Task: estimate the DFT-r2SCAN result for a CoRh(101) slab (space group I4$_1$/amd) (slab thickness = 13.0 Å).
Answer: magnetic moment per atom 1.53 μB per atom

Q: What does DFT-r2SCAN give for FeRh$_2$Ti (space group C2/m) (remark: doubtful: it relaxed to a cell whose proportions differ from the given one's by over 8%)?
A: The magnetic moment per atom is 0.93 μB per atom.

Task: estimate the DFT-r2SCAN result for a (110) surface slab of ordered Ta$_2$W$_{0.5}$Mo$_{0.5}$ (thickness of about 9 Å, with substitution of the outermost W by Cr).
Answer: magnetic moment per atom 0.11 μB per atom

Task: estimate the r2SCAN+rVV10 result for a CoCr$_8$(110) slab (space group I4/mmm) (slab thickness = 11.9 Å) (remark: doubtful).
Answer: magnetic moment per atom 0.24 μB per atom